Calculated properties

Task: estimate the r2SCAN ΔSCF on r2SCAN+rVV10 geometries result for a Pt atom (bonded to 8 C) of intact adsorbed Pt(MeCp)Me3 on InGaZnO4 (amorphous, bare surface) (coverage = 0.86/nm2) (remark: not checked against measurements; one small patch, and a learned potential made the glass; less sure for a transition metal in a compound).
Answer: core-level Pt 4f7/2 binding-energy shift (relative to Pt bonded to 8 C in gaseous Pt(MeCp)Me3) 0.70 eV, initial-state part of the Pt 4f7/2 shift (relative to Pt bonded to 8 C in gaseous Pt(MeCp)Me3) 1.65 eV and final-state (screening) part of the Pt 4f7/2 shift (relative to Pt bonded to 8 C in gaseous Pt(MeCp)Me3) -0.95 eV

Task: estimate the PBE0-D3(BJ)/SMD//B3LYP-D4 result for the aqueous cleavage of the Si-N bond of Si(NH2)2(OH)-NH2 (a cluster model of silicon nitride) by water (3 further explicit waters, in pure water, associative path) (remark: this method missed its lab check; ωB97M-V's Si-N barriers are far below those from measured etch rates).
Answer: Gibbs energy barrier at 25 °C (largest rise from the reactants or any minimum reached first) 49.2 kJ/mol and log10 of the Eyring rate per bond in s⁻¹ (25 °C, in pure water) 4.2

Q: What does PBEsol on rescaled r2SCAN geometries (VASP) give for Sn_In at the (111) intrinsic stacking fault in InAs (space group F-43m) (q = +1) (remark: not checked against measurements; uncertain by about 0.005 eV from the potential step across the fault)?
A: The segregation energy (on the site nearest the fault plane, negative if bound, from the side of the polar fault on which the guest's energy is lower) is 0.015 eV and the segregation energy (on the lowest site near the fault, negative if bound, from the side of the polar fault on which the guest's energy is lower) is 0.002 eV.

Q: What does ωB97M-V//ωB97X-D3(BJ) give for gaseous CoCl2 (name: cobalt dichloride)?
A: The Co 3d share of the extra electron's orbital in the relaxed anion is 68 %, the Co 4s share of the extra electron's orbital in the relaxed anion is 30 % and the root-mean-square radius of the extra electron's orbital in the relaxed anion is 1.2 Å.

Task: estimate the DFT-PBEsol result for a 180° domain wall on the (010) plane of Pca2_1 ZrO2 (with the tetragonal pattern reversed and the polar layers shifted by half a cell, strained across the polar axis by +1.5% along a and 0% along b) (remark: not checked against measurements).
Answer: wall energy 156.4 mJ/m², barrier for the whole wall to move one step (with oxygen staying in its cation tetrahedron) 492.7 mJ/m² and change in polarization across the wall (with oxygen staying in its cation tetrahedron) 103.1 μC/cm²

Task: estimate the rev-vdW-DF2 result for Al(EtCp)I2 adsorbed on Al/Ir-terminated IrAl(110).
Answer: Al-C bond length within the adsorbate 2.12 Å and longest Al-I bond length within the adsorbate 2.74 Å

Q: What does scalar-relativistic ωB97M-V give for a two-atom system of uncharged Br and In in free space (b = 0 trajectory on the lowest electronic state found, as a function of relative translational energy) (remark: not checked against measurements)?
A: The distance of closest approach (at 1000 eV) is 0.667 Å and the distance of closest approach (at 3000 eV) is 0.4718 Å.

Q: What does r2SCAN ΔSCF on r2SCAN+rVV10 geometries give for a C atom (in CHO2; bonded to H and 2 O) of reacted HCOOH (split into CHO2 (on Ti) and H (on N)) on clean TiN(100) surface (coverage = 0.86/nm2) (remark: its lab check passed, but had no case like this; other products may be lower)?
A: The core-level C 1s binding energy (from the Fermi level, calibrated to one measured line) is 287.52 eV.

Q: What does ωB97X-D3(BJ) give for gaseous ZrH(NHMe)3⁺ (doublet, cation of: hydridotris(methylamido)zirconium)?
A: The lowest Hirshfeld spin population on one methylamido ligand is 0.01 and the highest Hirshfeld spin population on one methylamido ligand is 0.91.

Task: estimate the ωB97X-D3(BJ) result for gaseous Si(allyl)Cl3 (name: (allyl)trichlorosilane).
Answer: shortest Si-C distance (center to ligand) 1.853 Å, longest Si-C distance (center to ligand) 3.698 Å, Si-Cl distance (center to ligand) 2.031 Å, smallest Cl-Si-Cl angle 108 degrees, largest Cl-Si-Cl angle 109 degrees and smallest Cl-Si-allyl angle 92 degrees

Task: estimate the DFT-r2SCAN result for a Pt substitutional on Si in beta-Si3N4 (μ_tot(q = -1) = 1 μB, μ_tot(q = -2) = 0 μB) (remark: the spin is unsure; such barriers missed their lab check, and real ones can be far lower).
Answer: classical capture barrier from the configuration-coordinate curves (electron capture at charge -1) 1.32 eV, Marcus capture barrier (electron capture at charge -1) 0.57 eV and Marcus capture barrier (hole capture at charge -2) 0.91 eV

Q: What does detailed balance with unit sticking on rev-vdW-DF2 give for CpH adsorbed on Al-terminated Al3Ti(110) (remark: this method missed its lab check on binding energies)?
A: The log10 of the desorption rate constant in s⁻¹ (200 °C) is 8.9, the log10 of the desorption rate constant in s⁻¹ (300 °C) is 10.3 and the log10 of the desorption rate constant in s⁻¹ (400 °C) is 11.3.